Relaxed structures from a DFT study of the etch step (*N)2(*NH)SiCl + HF(g) + H2O(g) → (*N)(*NH)SiClF + *NH + H2O(g) (HF breaking the Si-N back bond (to *N), with H2O as the proton's relay) on β-Si3N4(0001) with 6.0 Cl and 6.0 NH per nm²

They can include metastable forms, forms that only their symmetry keeps from distorting, and reference structures, such as a clean host or a free molecule. Many lattices were held, and may come from another functional. Learned potentials proposed many of the starting structures, and made any amorphous part.

A slab (9 Cl, 1 F, 30 H, 60 N, 1 O and 45 Si atoms), relaxed in r2SCAN+rVV10 with the first 60 atoms held:
146
Lattice="13.1581 0 0 -6.5791 11.3953 0 0 0 25" pbc="T T F"
H 10.907 0.976 6
H 6.859 1.361 6
H 1.971 1.461 6
H 4.328 4.775 6
H 0.28 5.159 6
H 8.55 5.26 6
H -2.251 8.573 6
H 6.859 8.958 6
H 1.971 9.058 6
H 4.546 1.866 6.36
H -0.657 2.727 6.36
H 9.269 3.005 6.359
H -2.033 5.664 6.36
H 5.922 6.525 6.36
H 2.689 6.803 6.359
H 4.546 9.463 6.36
H -0.657 10.323 6.36
H -3.89 10.602 6.359
N 8.772 0 7.197
Si 10.487 0.212 7.197
Si 7.731 1.379 7.197
Si 1.52 2.207 7.197
N -0.203 2.392 7.197
N 4.609 2.426 7.197
N 8.752 2.779 7.197
N 2.193 3.798 7.197
Si 3.908 4.011 7.197
Si 1.152 5.177 7.197
Si 8.099 6.006 7.197
N -1.97 6.225 7.197
N 6.376 6.191 7.197
N 2.173 6.577 7.197
N -4.386 7.597 7.197
Si -2.672 7.809 7.197
Si 7.731 8.975 7.197
Si 1.52 9.804 7.197
N -0.203 9.989 7.197
N 4.609 10.023 7.197
N -4.406 10.375 7.197
N 4.386 0 8.649
N 10.985 1.02 8.649
N 1.97 1.372 8.649
N 6.783 1.406 8.649
Si 5.059 1.591 8.649
Si -1.152 2.42 8.649
Si 9.251 3.586 8.649
N -2.193 3.799 8.649
N 4.406 4.818 8.649
N 0.203 5.205 8.649
N 8.549 5.171 8.649
Si -1.52 5.389 8.649
Si 5.427 6.218 8.649
Si 2.672 7.384 8.649
N 4.386 7.597 8.649
N -2.173 8.617 8.649
N 1.97 8.969 8.649
N 6.782 9.003 8.649
Si 5.059 9.188 8.649
Si -1.152 10.017 8.649
Si -3.908 11.183 8.649
N 8.772 0 10.102
Si 10.488 0.206 10.097
Si 7.736 1.383 10.097
Si 1.512 2.211 10.096
N -0.215 2.387 10.1
N 4.618 2.419 10.096
N 8.754 2.79 10.097
N 2.193 3.799 10.103
Si 3.909 4.005 10.098
Si 1.156 5.183 10.099
Si 8.093 6.007 10.098
N -1.961 6.216 10.098
N 6.366 6.187 10.097
N 2.176 6.588 10.096
N -4.386 7.597 10.104
Si -2.669 7.801 10.098
Si 7.737 8.98 10.095
Si 1.512 9.806 10.097
N -0.215 9.985 10.097
N 4.618 10.016 10.095
N -4.404 10.387 10.096
N 10.97 1.023 11.55
N 1.984 1.385 11.547
N 6.785 1.387 11.548
N 4.389 4.826 11.548
N 8.564 5.182 11.549
N -2.193 8.623 11.549
N 1.982 8.979 11.547
N 6.785 8.987 11.547
N 4.385 0.001 11.646
Si 5.07 1.589 11.556
Si -1.157 2.41 11.565
Si 9.25 3.595 11.557
N -2.191 3.796 11.648
N 0.207 5.187 11.551
Si -1.508 5.383 11.558
Si 5.418 6.212 11.555
Si 2.67 7.394 11.555
N 4.386 7.598 11.641
Si 5.068 9.184 11.553
Si -1.162 10.009 11.556
Si -3.909 11.197 11.553
N -0.14 2.381 12.934
N 4.583 2.484 12.918
N 8.721 2.724 12.921
N 6.437 6.195 12.919
N -2.002 6.276 12.922
N 2.148 6.523 12.918
N -0.146 9.983 12.922
N 4.581 10.074 12.92
N -4.44 10.325 12.917
Si 10.46 0.216 12.988
Si 7.735 1.355 12.989
Si 1.54 2.225 12.989
Si 3.884 4.02 12.99
Si 1.155 5.158 12.997
Si 8.115 6.018 12.992
Si -2.693 7.813 12.991
Si 7.74 8.952 12.979
Si 1.533 9.817 12.988
N 2.193 3.8 13.057
N 8.771 7.596 13.061
N 2.189 11.391 13.051
H 4.593 1.959 13.785
H -0.583 2.659 13.804
H 9.18 2.986 13.786
H -1.976 5.756 13.792
H 5.97 6.414 13.791
H 2.593 6.797 13.786
H 4.526 9.525 13.77
H -0.601 10.251 13.786
H -3.958 10.572 13.773
Cl 10.95 1.095 14.784
Cl 2.088 1.342 14.78
Cl 6.724 1.347 14.791
Cl 4.39 4.895 14.792
Cl 8.614 5.147 14.794
Cl 0.149 5.154 14.787
Cl -2.201 8.7 14.792
Cl 2.054 8.947 14.788
Cl 6.728 8.952 14.799
H 6.529 11.127 16.235
F -0.38 2.664 16.763
H -0.27 1.732 16.933
O 13.03 0.127 17.114
H -5.919 11.24 17.589

A slab (9 Cl, 1 F, 30 H, 60 N, 1 O and 45 Si atoms), relaxed in r2SCAN+rVV10 with the first 60 atoms held:
146
Lattice="13.1581 0 0 -6.5791 11.3953 0 0 0 25" pbc="T T F"
H 10.907 0.976 6
H 6.859 1.361 6
H 1.971 1.461 6
H 4.328 4.775 6
H 0.28 5.159 6
H 8.55 5.26 6
H -2.251 8.573 6
H 6.859 8.958 6
H 1.971 9.058 6
H 4.546 1.866 6.36
H -0.657 2.727 6.36
H 9.269 3.005 6.359
H -2.033 5.664 6.36
H 5.922 6.525 6.36
H 2.689 6.803 6.359
H 4.546 9.463 6.36
H -0.657 10.323 6.36
H -3.89 10.602 6.359
N 8.772 0 7.197
Si 10.487 0.212 7.197
Si 7.731 1.379 7.197
Si 1.52 2.207 7.197
N -0.203 2.392 7.197
N 4.609 2.426 7.197
N 8.752 2.779 7.197
N 2.193 3.798 7.197
Si 3.908 4.011 7.197
Si 1.152 5.177 7.197
Si 8.099 6.006 7.197
N -1.97 6.225 7.197
N 6.376 6.191 7.197
N 2.173 6.577 7.197
N -4.386 7.597 7.197
Si -2.672 7.809 7.197
Si 7.731 8.975 7.197
Si 1.52 9.804 7.197
N -0.203 9.989 7.197
N 4.609 10.023 7.197
N -4.406 10.375 7.197
N 4.386 0 8.649
N 10.985 1.02 8.649
N 1.97 1.372 8.649
N 6.783 1.406 8.649
Si 5.059 1.591 8.649
Si -1.152 2.42 8.649
Si 9.251 3.586 8.649
N -2.193 3.799 8.649
N 4.406 4.818 8.649
N 0.203 5.205 8.649
N 8.549 5.171 8.649
Si -1.52 5.389 8.649
Si 5.427 6.218 8.649
Si 2.672 7.384 8.649
N 4.386 7.597 8.649
N -2.173 8.617 8.649
N 1.97 8.969 8.649
N 6.782 9.003 8.649
Si 5.059 9.188 8.649
Si -1.152 10.017 8.649
Si -3.908 11.183 8.649
N 8.772 -0.001 10.102
Si 10.489 0.206 10.097
Si 7.736 1.383 10.097
Si 1.511 2.21 10.097
N -0.216 2.386 10.101
N 4.617 2.419 10.096
N 8.755 2.789 10.097
N 2.192 3.799 10.103
Si 3.908 4.005 10.097
Si 1.156 5.183 10.099
Si 8.092 6.007 10.098
N -1.962 6.215 10.098
N 6.366 6.188 10.097
N 2.176 6.587 10.096
N -4.386 7.597 10.105
Si -2.669 7.801 10.097
Si 7.737 8.98 10.095
Si 1.512 9.806 10.097
N -0.215 9.985 10.097
N 4.619 10.017 10.095
N -4.405 10.387 10.096
N 1.983 1.385 11.548
N 6.785 1.388 11.547
N 4.388 4.826 11.548
N 8.564 5.181 11.55
N -2.193 8.622 11.549
N 1.981 8.978 11.548
N 6.785 8.988 11.547
N 4.385 0.001 11.645
N 10.97 1.022 11.551
Si 5.069 1.589 11.555
Si -1.157 2.409 11.567
Si 9.251 3.595 11.558
N -2.191 3.795 11.649
N 0.207 5.188 11.551
Si -1.509 5.383 11.558
Si 5.418 6.212 11.554
Si 2.671 7.394 11.554
N 4.387 7.598 11.64
Si 5.068 9.184 11.553
Si -1.163 10.01 11.556
Si -3.91 11.196 11.553
N -0.141 2.38 12.937
N 4.583 2.484 12.918
N 8.721 2.723 12.921
N 6.436 6.195 12.919
N -2.004 6.275 12.922
N 2.15 6.523 12.918
N -0.147 9.984 12.921
N 4.579 10.072 12.92
N -4.439 10.323 12.918
Si 10.459 0.214 12.988
Si 7.734 1.354 12.989
Si 1.54 2.225 12.99
Si 3.884 4.02 12.99
Si 1.155 5.16 12.998
Si 8.114 6.018 12.992
Si -2.694 7.813 12.99
Si 7.74 8.952 12.98
Si 1.531 9.816 12.988
N 2.192 3.8 13.059
N 8.77 7.596 13.062
N 2.187 11.39 13.05
H 4.591 1.96 13.784
H -0.582 2.66 13.808
H 9.181 2.984 13.786
H -1.979 5.754 13.791
H 5.969 6.414 13.791
H 2.597 6.795 13.785
H 4.524 9.524 13.771
H -0.602 10.252 13.786
H -3.955 10.569 13.773
Cl 10.946 1.093 14.784
Cl 2.098 1.34 14.778
Cl 6.723 1.347 14.791
Cl 4.39 4.895 14.793
Cl 8.612 5.146 14.794
Cl 0.149 5.162 14.786
Cl -2.199 8.698 14.792
Cl 2.049 8.946 14.789
Cl 6.727 8.953 14.8
H 6.484 11.123 16.244
F -0.378 2.676 16.688
H -0.268 1.748 16.88
O 13.053 0.154 17.111
H -5.842 11.318 17.515

A slab (9 Cl, 1 F, 30 H, 60 N, 1 O and 45 Si atoms), relaxed in r2SCAN+rVV10 with the first 60 atoms held:
146
Lattice="13.1581 0 0 -6.5791 11.3953 0 0 0 25" pbc="T T F"
H 10.907 0.976 6
H 6.859 1.361 6
H 1.971 1.461 6
H 4.328 4.775 6
H 0.28 5.159 6
H 8.55 5.26 6
H -2.251 8.573 6
H 6.859 8.958 6
H 1.971 9.058 6
H 4.546 1.866 6.36
H -0.657 2.727 6.36
H 9.269 3.005 6.359
H -2.033 5.664 6.36
H 5.922 6.525 6.36
H 2.689 6.803 6.359
H 4.546 9.463 6.36
H -0.657 10.323 6.36
H -3.89 10.602 6.359
N 8.772 0 7.197
Si 10.487 0.212 7.197
Si 7.731 1.379 7.197
Si 1.52 2.207 7.197
N -0.203 2.392 7.197
N 4.609 2.426 7.197
N 8.752 2.779 7.197
N 2.193 3.798 7.197
Si 3.908 4.011 7.197
Si 1.152 5.177 7.197
Si 8.099 6.006 7.197
N -1.97 6.225 7.197
N 6.376 6.191 7.197
N 2.173 6.577 7.197
N -4.386 7.597 7.197
Si -2.672 7.809 7.197
Si 7.731 8.975 7.197
Si 1.52 9.804 7.197
N -0.203 9.989 7.197
N 4.609 10.023 7.197
N -4.406 10.375 7.197
N 4.386 0 8.649
N 10.985 1.02 8.649
N 1.97 1.372 8.649
N 6.783 1.406 8.649
Si 5.059 1.591 8.649
Si -1.152 2.42 8.649
Si 9.251 3.586 8.649
N -2.193 3.799 8.649
N 4.406 4.818 8.649
N 0.203 5.205 8.649
N 8.549 5.171 8.649
Si -1.52 5.389 8.649
Si 5.427 6.218 8.649
Si 2.672 7.384 8.649
N 4.386 7.597 8.649
N -2.173 8.617 8.649
N 1.97 8.969 8.649
N 6.782 9.003 8.649
Si 5.059 9.188 8.649
Si -1.152 10.017 8.649
Si -3.908 11.183 8.649
Si 10.462 0.203 10.081
Si 7.736 1.376 10.091
Si 1.538 2.233 10.114
N -0.208 2.387 10.108
N 4.611 2.42 10.087
N 8.754 2.777 10.087
N 2.199 3.807 10.106
Si 3.915 4.014 10.102
Si 1.153 5.189 10.096
Si 8.08 6.005 10.098
N -1.961 6.231 10.085
N 6.355 6.175 10.099
N 2.173 6.587 10.088
N 8.777 7.586 10.095
Si -2.671 7.806 10.095
Si 7.731 8.955 10.103
Si 1.51 9.785 10.104
N -0.211 9.977 10.095
N 4.619 10.018 10.106
N -4.391 10.369 10.101
N 2.186 11.382 10.106
H 0.815 0.635 11.535
N 6.799 1.38 11.535
Si 5.095 1.61 11.543
Si 9.216 3.602 11.542
N 0.193 5.188 11.522
N 8.53 5.173 11.546
Si -1.51 5.421 11.545
N -2.193 8.623 11.548
N 6.777 8.821 11.548
N 4.431 0.011 11.634
H 12.239 0.37 11.565
N 10.954 1.069 11.551
N 1.954 1.339 11.601
Si -1.169 2.55 11.557
N 10.913 3.856 11.6
N 4.366 4.83 11.55
Si 5.413 6.2 11.569
Si 2.647 7.358 11.572
N 1.969 8.956 11.556
Si 5.062 9.146 11.563
Si -1.146 9.996 11.558
Si -3.826 11.141 11.559
N 4.363 7.578 11.665
O 6.567 11.32 11.741
H -6.505 11.333 12.733
N 4.672 2.526 12.89
N -0.157 2.679 12.903
N 8.732 2.704 12.905
N 6.428 6.153 12.938
N -1.969 6.291 12.924
N 2.113 6.448 12.903
N -0.154 9.962 12.935
N 4.539 10.087 12.903
N -4.355 10.228 12.894
Si 10.395 0.23 13.001
Si 7.711 1.36 12.995
Si 3.858 4 12.991
Si 1.129 5.052 12.983
Si 8.103 5.984 13.005
Si -2.683 7.815 13.004
Si 7.759 8.88 12.972
Si 1.52 9.79 12.998
N 2.178 3.712 13.065
N 8.791 7.542 13.071
N 2.148 11.382 13.057
Si 1.484 2.097 13.242
H 4.579 1.972 13.736
H -0.717 2.659 13.752
H 9.15 3.011 13.776
H -1.916 5.768 13.79
H 5.95 6.336 13.813
H 2.586 6.682 13.769
H 4.505 9.558 13.769
H -0.618 10.239 13.792
H -4.063 10.602 13.795
F 0.707 0.708 13.921
Cl 10.926 1.124 14.775
Cl 6.723 1.363 14.796
Cl 4.349 4.928 14.782
Cl 8.627 5.1 14.795
Cl 0.164 5.169 14.816
Cl -2.187 8.676 14.809
Cl 2.062 8.91 14.779
Cl 6.724 8.966 14.752
Cl 2.766 1.656 14.991

A slab (9 Cl, 1 F, 30 H, 60 N, 1 O and 45 Si atoms), relaxed in r2SCAN+rVV10 with the first 60 atoms held:
146
Lattice="13.1581 0 0 -6.5791 11.3953 0 0 0 25" pbc="T T F"
H 10.907 0.976 6
H 6.859 1.361 6
H 1.971 1.461 6
H 4.328 4.775 6
H 0.28 5.159 6
H 8.55 5.26 6
H -2.251 8.573 6
H 6.859 8.958 6
H 1.971 9.058 6
H 4.546 1.866 6.36
H -0.657 2.727 6.36
H 9.269 3.005 6.359
H -2.033 5.664 6.36
H 5.922 6.525 6.36
H 2.689 6.803 6.359
H 4.546 9.463 6.36
H -0.657 10.323 6.36
H -3.89 10.602 6.359
N 8.772 0 7.197
Si 10.487 0.212 7.197
Si 7.731 1.379 7.197
Si 1.52 2.207 7.197
N -0.203 2.392 7.197
N 4.609 2.426 7.197
N 8.752 2.779 7.197
N 2.193 3.798 7.197
Si 3.908 4.011 7.197
Si 1.152 5.177 7.197
Si 8.099 6.006 7.197
N -1.97 6.225 7.197
N 6.376 6.191 7.197
N 2.173 6.577 7.197
N -4.386 7.597 7.197
Si -2.672 7.809 7.197
Si 7.731 8.975 7.197
Si 1.52 9.804 7.197
N -0.203 9.989 7.197
N 4.609 10.023 7.197
N -4.406 10.375 7.197
N 4.386 0 8.649
N 10.985 1.02 8.649
N 1.97 1.372 8.649
N 6.783 1.406 8.649
Si 5.059 1.591 8.649
Si -1.152 2.42 8.649
Si 9.251 3.586 8.649
N -2.193 3.799 8.649
N 4.406 4.818 8.649
N 0.203 5.205 8.649
N 8.549 5.171 8.649
Si -1.52 5.389 8.649
Si 5.427 6.218 8.649
Si 2.672 7.384 8.649
N 4.386 7.597 8.649
N -2.173 8.617 8.649
N 1.97 8.969 8.649
N 6.782 9.003 8.649
Si 5.059 9.188 8.649
Si -1.152 10.017 8.649
Si -3.908 11.183 8.649
N 8.777 0.014 10.111
Si 10.496 0.217 10.107
Si 7.73 1.393 10.101
Si 1.506 2.209 10.09
N -0.219 2.416 10.114
N 4.602 2.419 10.093
N 8.76 2.791 10.1
N 2.185 3.799 10.136
Si 3.9 4.006 10.106
Si 1.154 5.187 10.109
Si 8.084 5.989 10.102
N -1.961 6.218 10.091
N 6.354 6.16 10.104
N 2.176 6.591 10.092
N 8.767 7.572 10.107
Si -2.678 7.802 10.095
Si 7.746 8.963 10.09
Si 1.514 9.819 10.091
N -0.212 9.989 10.095
N 4.622 10.026 10.094
N -4.348 10.319 10.076
N 1.902 1.267 11.444
N 6.771 1.415 11.55
Si -1.52 5.39 11.549
Si 2.696 7.425 11.524
N -2.195 8.621 11.549
N 1.986 8.993 11.537
N 6.797 8.996 11.544
Si 5.086 9.189 11.545
Si -3.887 11.149 11.544
N 4.393 0.003 11.636
N 10.996 1.029 11.577
Si 5.049 1.601 11.56
Si -1.135 2.431 11.589
Si 9.255 3.592 11.561
N -2.184 3.798 11.647
N 4.34 4.822 11.578
N 0.206 5.226 11.574
N 8.556 5.17 11.555
Si 5.404 6.195 11.563
N 4.405 7.606 11.615
Si -1.162 10.009 11.552
H 1.063 1.126 12.004
N 4.503 2.481 12.911
N 8.739 2.712 12.923
N 6.43 6.184 12.918
N -2.068 6.255 12.895
N 2.213 6.575 12.896
N -0.155 9.974 12.921
N 4.571 10.067 12.912
N -4.444 10.338 12.94
Si 10.432 0.196 12.986
Si 7.718 1.364 12.991
Si 3.811 4.014 13.024
Si 1.13 5.307 13.031
Si 8.109 6.024 12.988
Si -2.705 7.813 12.99
Si 7.738 8.967 12.994
Si 1.521 9.813 12.983
N 2.166 11.392 13.038
N -0.197 2.344 13.059
N 8.759 7.603 13.066
N 2.093 3.899 13.284
H 4.346 1.881 13.712
H -0.892 2.114 13.778
H 9.161 3.001 13.797
H -2.094 5.717 13.753
H 5.97 6.414 13.791
H 2.691 6.83 13.752
H 4.548 9.523 13.767
H -0.616 10.233 13.785
H -4.065 10.654 13.836
Si 1.251 2.584 13.925
F 2.272 1.376 14.089
Cl 6.692 1.371 14.771
Cl 4.428 4.885 14.807
Cl 8.607 5.147 14.795
Cl 0.108 5.619 14.783
Cl -2.148 8.624 14.793
Cl 6.692 8.941 14.787
Cl 2.045 8.96 14.79
Cl 10.87 0.997 14.856
Cl 0.704 2.657 15.916
O -3.864 10.94 15.933
H 2.091 0.255 16.126
H -4.183 10.178 16.428

A slab (9 Cl, 1 F, 30 H, 60 N, 1 O and 45 Si atoms), relaxed in r2SCAN+rVV10 with the first 60 atoms held:
146
Lattice="13.1581 0 0 -6.5791 11.3953 0 0 0 25" pbc="T T F"
H 10.907 0.976 6
H 6.859 1.361 6
H 1.971 1.461 6
H 4.328 4.775 6
H 0.28 5.159 6
H 8.55 5.26 6
H -2.251 8.573 6
H 6.859 8.958 6
H 1.971 9.058 6
H 4.546 1.866 6.36
H -0.657 2.727 6.36
H 9.269 3.005 6.359
H -2.033 5.664 6.36
H 5.922 6.525 6.36
H 2.689 6.803 6.359
H 4.546 9.463 6.36
H -0.657 10.323 6.36
H -3.89 10.602 6.359
N 8.772 0 7.197
Si 10.487 0.212 7.197
Si 7.731 1.379 7.197
Si 1.52 2.207 7.197
N -0.203 2.392 7.197
N 4.609 2.426 7.197
N 8.752 2.779 7.197
N 2.193 3.798 7.197
Si 3.908 4.011 7.197
Si 1.152 5.177 7.197
Si 8.099 6.006 7.197
N -1.97 6.225 7.197
N 6.376 6.191 7.197
N 2.173 6.577 7.197
N -4.386 7.597 7.197
Si -2.672 7.809 7.197
Si 7.731 8.975 7.197
Si 1.52 9.804 7.197
N -0.203 9.989 7.197
N 4.609 10.023 7.197
N -4.406 10.375 7.197
N 4.386 0 8.649
N 10.985 1.02 8.649
N 1.97 1.372 8.649
N 6.783 1.406 8.649
Si 5.059 1.591 8.649
Si -1.152 2.42 8.649
Si 9.251 3.586 8.649
N -2.193 3.799 8.649
N 4.406 4.818 8.649
N 0.203 5.205 8.649
N 8.549 5.171 8.649
Si -1.52 5.389 8.649
Si 5.427 6.218 8.649
Si 2.672 7.384 8.649
N 4.386 7.597 8.649
N -2.173 8.617 8.649
N 1.97 8.969 8.649
N 6.782 9.003 8.649
Si 5.059 9.188 8.649
Si -1.152 10.017 8.649
Si -3.908 11.183 8.649
N 8.772 0 10.103
Si 10.489 0.207 10.1
Si 7.737 1.383 10.097
Si 1.51 2.209 10.098
N -0.216 2.387 10.102
N 4.617 2.419 10.096
N 8.755 2.789 10.097
N 2.192 3.798 10.107
Si 3.908 4.003 10.096
Si 1.156 5.183 10.097
Si 8.092 6.006 10.099
N -1.961 6.216 10.097
N 6.365 6.184 10.097
N 2.177 6.586 10.095
N -4.386 7.596 10.104
Si -2.669 7.801 10.098
Si 7.737 8.98 10.097
Si 1.513 9.806 10.097
N -0.215 9.985 10.097
N 4.619 10.017 10.096
N -4.404 10.387 10.097
N 1.985 1.385 11.55
N 6.785 1.389 11.549
N 4.388 4.824 11.548
N 0.206 5.189 11.549
Si 2.675 7.397 11.55
N 1.983 8.979 11.547
N 6.786 8.984 11.548
N 4.386 0 11.646
N 10.967 1.024 11.553
Si 5.071 1.586 11.554
Si -1.161 2.41 11.566
Si 9.247 3.594 11.558
N 10.964 3.797 11.646
N 8.557 5.179 11.551
Si -1.512 5.383 11.556
Si 5.419 6.212 11.555
N 4.39 7.598 11.638
N -2.19 8.62 11.55
Si 5.07 9.186 11.554
Si -1.161 10.008 11.557
Si -3.91 11.193 11.556
N -0.143 2.392 12.934
N 4.581 2.482 12.918
N 8.72 2.724 12.922
N 6.431 6.184 12.924
N -2.006 6.273 12.921
N 2.16 6.519 12.911
N -0.144 9.984 12.92
N 4.575 10.072 12.918
N -4.436 10.318 12.918
Si 10.465 0.217 12.999
Si 7.736 1.353 12.99
Si 1.533 2.22 12.992
Si 3.88 4.015 12.982
Si 1.157 5.165 12.988
Si 8.112 6.016 12.994
Si -2.697 7.812 12.99
Si 7.735 8.951 12.989
Si 1.536 9.818 12.988
N 2.188 3.799 13.075
N 8.768 7.593 13.059
N 2.19 11.392 13.055
H 4.573 1.948 13.779
H -0.596 2.609 13.817
H 9.194 2.972 13.783
H -2.024 5.738 13.781
H 5.983 6.491 13.779
H 2.577 6.82 13.783
H 4.593 9.549 13.785
H -0.601 10.243 13.787
H -3.97 10.574 13.78
Cl 10.967 1.087 14.788
Cl 2.078 1.326 14.776
Cl 6.718 1.346 14.79
Cl 4.384 4.882 14.807
Cl 8.621 5.143 14.793
Cl 0.158 5.218 14.786
Cl -2.198 8.694 14.791
Cl 2.044 8.941 14.79
Cl 6.722 8.945 14.79
H 2.293 4.129 16.325
F -0.336 2.692 16.635
H 0.499 3.105 16.849
O 1.929 3.799 17.158
H 2.571 3.155 17.472

A slab (9 Cl, 1 F, 30 H, 60 N, 1 O and 45 Si atoms), relaxed in r2SCAN+rVV10 with the first 60 atoms held:
146
Lattice="13.1581 0 0 -6.5791 11.3953 0 0 0 25" pbc="T T F"
H 10.907 0.976 6
H 6.859 1.361 6
H 1.971 1.461 6
H 4.328 4.775 6
H 0.28 5.159 6
H 8.55 5.26 6
H -2.251 8.573 6
H 6.859 8.958 6
H 1.971 9.058 6
H 4.546 1.866 6.36
H -0.657 2.727 6.36
H 9.269 3.005 6.359
H -2.033 5.664 6.36
H 5.922 6.525 6.36
H 2.689 6.803 6.359
H 4.546 9.463 6.36
H -0.657 10.323 6.36
H -3.89 10.602 6.359
N 8.772 0 7.197
Si 10.487 0.212 7.197
Si 7.731 1.379 7.197
Si 1.52 2.207 7.197
N -0.203 2.392 7.197
N 4.609 2.426 7.197
N 8.752 2.779 7.197
N 2.193 3.798 7.197
Si 3.908 4.011 7.197
Si 1.152 5.177 7.197
Si 8.099 6.006 7.197
N -1.97 6.225 7.197
N 6.376 6.191 7.197
N 2.173 6.577 7.197
N -4.386 7.597 7.197
Si -2.672 7.809 7.197
Si 7.731 8.975 7.197
Si 1.52 9.804 7.197
N -0.203 9.989 7.197
N 4.609 10.023 7.197
N -4.406 10.375 7.197
N 4.386 0 8.649
N 10.985 1.02 8.649
N 1.97 1.372 8.649
N 6.783 1.406 8.649
Si 5.059 1.591 8.649
Si -1.152 2.42 8.649
Si 9.251 3.586 8.649
N -2.193 3.799 8.649
N 4.406 4.818 8.649
N 0.203 5.205 8.649
N 8.549 5.171 8.649
Si -1.52 5.389 8.649
Si 5.427 6.218 8.649
Si 2.672 7.384 8.649
N 4.386 7.597 8.649
N -2.173 8.617 8.649
N 1.97 8.969 8.649
N 6.782 9.003 8.649
Si 5.059 9.188 8.649
Si -1.152 10.017 8.649
Si -3.908 11.183 8.649
N 8.772 0 10.104
Si 10.489 0.207 10.1
Si 7.736 1.383 10.097
Si 1.51 2.209 10.097
N -0.216 2.387 10.102
N 4.617 2.419 10.096
N 8.754 2.789 10.097
N 2.192 3.798 10.108
Si 3.908 4.003 10.096
Si 1.156 5.183 10.097
Si 8.092 6.006 10.099
N -1.961 6.216 10.097
N 6.365 6.184 10.096
N 2.178 6.586 10.095
N -4.386 7.596 10.104
Si -2.67 7.801 10.097
Si 7.736 8.98 10.097
Si 1.512 9.807 10.097
N -0.215 9.985 10.097
N 4.619 10.017 10.096
N -4.405 10.388 10.097
N 1.985 1.386 11.55
N 6.785 1.389 11.548
N 4.387 4.825 11.548
N 0.207 5.191 11.55
Si 2.677 7.397 11.549
N -2.191 8.62 11.55
N 1.982 8.977 11.546
N 6.786 8.986 11.548
N 4.385 0 11.646
N 10.967 1.024 11.553
Si 5.07 1.587 11.554
Si -1.161 2.409 11.567
Si 9.247 3.594 11.558
N 10.964 3.796 11.646
N 8.558 5.179 11.551
Si -1.512 5.383 11.557
Si 5.42 6.211 11.554
N 4.391 7.598 11.637
Si 5.07 9.186 11.554
Si -1.161 10.008 11.556
Si -3.91 11.193 11.556
N -0.143 2.391 12.937
N 4.58 2.482 12.917
N 8.719 2.723 12.922
N 6.432 6.185 12.923
N -2.01 6.273 12.919
N 2.163 6.52 12.911
N -0.144 9.983 12.92
N 4.574 10.071 12.917
N -4.437 10.32 12.919
Si 10.463 0.217 12.999
Si 7.735 1.353 12.99
Si 1.534 2.223 12.99
Si 3.882 4.017 12.984
Si 1.159 5.167 12.989
Si 8.112 6.017 12.994
Si -2.698 7.813 12.989
Si 7.734 8.952 12.99
Si 1.535 9.817 12.987
N 2.189 3.801 13.078
N 8.768 7.594 13.059
N 2.188 11.391 13.053
H 4.591 1.954 13.781
H -0.596 2.606 13.821
H 9.191 2.974 13.784
H -2.032 5.737 13.779
H 5.982 6.483 13.781
H 2.593 6.812 13.78
H 4.596 9.55 13.786
H -0.6 10.245 13.786
H -3.957 10.564 13.778
Cl 10.963 1.084 14.787
Cl 2.083 1.326 14.778
Cl 6.718 1.345 14.79
Cl 4.39 4.878 14.806
Cl 8.622 5.144 14.792
Cl 0.148 5.226 14.781
Cl -2.198 8.695 14.79
Cl 2.043 8.94 14.79
Cl 6.721 8.947 14.79
H 2.453 3.323 16.405
F -0.423 2.713 16.613
H 0.442 3.042 16.856
H 1.886 4.587 17.039
O 1.918 3.63 17.149
